Computed values

Within SevenNet-l3i5 (machine-learned potential), monoclinic PdNi5Al6 (C2/m) (ε_biax = -1.5% in the (010) plane) is found to have an E_strain of 1.230 meV/atom and a mean biaxial stress (tension positive) of -0.986 GPa.